diamond cubic Si, defect pair of C at a substitutional site and Te at a substitutional site, charge +1, spin 1/2, about C3v symmetry, nucleus: Si with 1 C at 1.92 Å and 3 Si at 2.36 to 2.41 Å, 1.92 Å from the atom with the most spin, mean of 3 alike | DD-PBE0 on HSE06 geometries (remark: sensitive to the k-mesh) | Voronoi spin population of the atom 0.007 electrons
α-cristobalite SiO2(101) with 4.9 single silanols per nm², band of the O-H stretch of weakly hydrogen-bonded OH bonded to In and Si (one mode per cell) at the reacting site after the step O-SiMe3* + InMe3 → O-InMe2* + SiMe4 (earlier: SiMe3(NMe2) binds at O-H and loses NMe2 as HNMe2), 1.6 nm² cell | GGA-PBEsol (remark: not checked against measurements; another conformer than in r2SCAN+rVV10; the product may have lower forms) | absolute IR intensity A per cell (E-field perpendicular to the surface) 1.9 km/mol
Ge (Fd-3m), Cu_Ge at the 90° Shockley partial, Burgers vector 1/6⟨112⟩, line along ⟨110⟩, glide plane (111), core structure: glide set, with the single-period reconstruction, one defect per 16.1 Å of line | HSE06 on r2SCAN geometries (remark: not checked against measurements; an electronic state is unsure) | lowest-formation-energy charge state in the dislocation core, EF at midgap -1 e | thermodynamically stable defect charge state in bulk, midgap Fermi level -2 e | +1/0 charge-state transition energy in the bulk crystal, away from the dislocation, referenced to the bulk valence band edge 0.02 eV | 0/-1 charge-state transition energy in the bulk crystal, away from the dislocation, referenced to the bulk valence band edge 0.10 eV | -1/-2 charge-state transition energy in the bulk crystal, away from the dislocation, referenced to the bulk valence band edge 0.36 eV | -2/-3 charge-state transition energy in the bulk crystal, away from the dislocation, referenced to the bulk valence band edge 0.55 eV
GeSe in the amorphous state, reaction Ge-Ge + HCl → Ge-Cl + H-Ge of one molecule with one Ge-Ge bond, at one 2.52 Å bond picked as typical, with the attacked Ge bonded to 4 Ge, and the leaving Ge to 2 Se and 2 Ge at angles of 85°, 114° and 120° to the bond, before the molecule comes | r2SCAN+rVV10 (remark: a learned potential made the glass) | attacked-Ge Bader charge 0.08 e | atoms-in-molecules (AIM) net charge of the leaving germanium 0.54 e